Computed values

Task: estimate the DD-PBE0 on HSE06 geometries result for molybdenum on the germanium site in rutile germanium dioxide (charge +1, spin 1/2, about D2h symmetry, nucleus: Ge with 6 O at 1.85 to 1.92 Å, 2.94 Å from the atom with the most spin, mean of 2 alike) (remark: the sign means little, as η is near 1).
Answer: nuclear quadrupole coupling constant C<sub>Q</sub> of ⁷³Ge -17.3 MHz

Task: estimate the DFT-HSE06 result for rhenium on the gallium site in GaAl<sub>7</sub>N<sub>8</sub> [Cm] (an ordered alloy) (remark: spin-orbit coupling matters here, and is left out; less sure for a partly filled d or f shell; a charge may not be stable; the host's gap may be too narrow).
Answer: (4+/3+) level relative to the valence band maximum 0.04 eV, (4+/3+) level's depth below the conduction band minimum 5.19 eV, (−/2−) level relative to the valence band maximum 4.93 eV and (−/2−) level's depth below the conduction band minimum 0.30 eV

Task: estimate the r²SCAN+rVV10 result for one N atom on suspended 1H-MoS<sub>2</sub> monolayer with a closest-spaced top–bottom pair of S vacancies (remark: barely checked against measurements).
Answer: adsorption energy at the most favorable site (isolated-atom reference, positive if exothermic) 6.66 eV, adsorption energy referenced to ½ N<sub>2</sub>, at the deepest site -1.88 eV and lowest-energy-site energy relative to adsorption on the pristine layer -5.54 eV

Q: What does DFT-HSE06 give for a missing oxygen atom paired with lanthanum on the zirconium site in zircon (ZrSiO<sub>4</sub>) (in its lowest form at each charge) (remark: not checked against measurements)?
A: The P<sub>min</sub> (q = -1, E<sub>F</sub> at VBM), lowest principal value of the elastic dipole tensor P<sub>ij</sub> (P > 0 for expansion) is 12.6 eV, the elastic dipole tensor, middle principal component, q = -1, E<sub>F</sub> at VBM, positive if the defect expands the lattice is 19.0 eV and the P<sub>1</sub> in the -1 charge state for E<sub>F</sub> = E<sub>v</sub> (elastic dipole principal values ordered P<sub>1</sub> ≥ P<sub>2</sub> ≥ P<sub>3</sub>, positive for dilatation of the crystal) is 20.2 eV.

Task: estimate the optB88-vdW//rev-vdW-DF2 result for the surface reaction AlCl3(ads) → AlCl2(ads) + Cl(ads) on IrAl(110) (Al/Ir termination, Al precoverage 3.9 nm⁻²) (1.02 nm² cell) (remark: the same calculation in rev-vdW-DF2 missed its lab check on clean surfaces' barriers; it may split as it lands).
Answer: reaction barrier measured from the adsorbed reactant 0.70 eV

Q: What does PBE0-D3(BJ)//ωB97X-D3(BJ) give for the ligand-exchange pathway from Ga(CH<sub>3</sub>)<sub>3</sub> + SiCl(CH<sub>3</sub>)<sub>3</sub> to Ga(CH<sub>3</sub>)<sub>2</sub>Cl + Si(CH<sub>3</sub>)<sub>4</sub> in the gas phase (remark: not checked against measurements)?
A: The activation enthalpy at 298 K relative to the separated reactants on the singlet surface is 121.1 kJ mol⁻¹.

Q: What does PBEsol ΔSCF on r²SCAN+rVV10 geometries give for an O atom (in HO2; bonded to O, and to Ga of the surface; accepting an H bond from O) of the adsorbed product of the step OH* + H2O2 → OOH* + H2O on β-phase Ga<sub>2</sub>O<sub>3</sub> (010) facet with a hydroxyl layer of 5.8 terminally bound and 5.8 bridge-bonded OH per nm² (coverage 0.73 per nm²) (remark: not checked against measurements; the product may have lower forms; less sure, as electrons probably drifted into a level that the hole pulls down)?
A: The O 1s BE shift (ref. O bound to H and O in H<sub>2</sub>O<sub>2</sub> gas) is -3.58 eV.

Q: What does binary-encounter-Bethe (BEB) theory on G0W0 levels//ωB97X-D3(BJ) give for gaseous SiEt(NMe2) (name: (dimethylamido)(ethyl)silicon) (remark: this method missed its lab check)?
A: The σ<sub>max</sub> (total electron-impact ionization) is 18.6 Å².